First-principles data

1. Y2Au2SiGe [Cm]: r2SCAN+SOC (remark: doubtful: it includes the strain energy of another functional's geometry) energy relative to the composition-weighted average of YAuSi and YAuGe in their P63mc forms 4.879 meV atom⁻¹